Calculated properties

Within DD-PBE0 on HSE06 geometries, a copper interstitial defect in Si (charge 0, spin 1/2, about Td symmetry, nucleus: Cu with 10 Si at 2.42 to 2.76 Å, part of the defect and with the most spin) (remark: transition-metal guests' couplings missed their lab check; probably depends on the cell's size) is found to have an isotropic ⁶³Cu hyperfine coupling a of 1443 MHz and an axial ⁶³Cu hyperfine coupling b (A∥ = a + 2b) of 0.00 MHz.
Within PBEsol on HSE06 geometries, a defect pair of a copper interstitial defect and a germanium substitutional on silicon in α-quartz O2Si (P3_221, trigonal) (charge 0, spin 1/2, about C1 symmetry, nucleus: Cu with 2 O at 1.93 to 1.98 Å and 1 Ge at 2.33 Å, part of the defect and with the most spin) (remark: transition-metal guests' couplings missed their lab check; this charge is never the stable one; much of the isotropic part may be the PAW potential's error; the orbital term is left out, and may be large) is found to have an isotropic ⁶³Cu hyperfine coupling a of 355 MHz.